First-principles data

1. Pd₉Sb₂Te (P4/mmm): r2SCAN maximum ρλ over the transport axes 16.0 ×10⁻¹⁶ Ω m²
2. Sr₄Nb₅O₁₅ (C2/m): r2SCAN maximum ρλ over the transport axes 22.7 ×10⁻¹⁶ Ω m²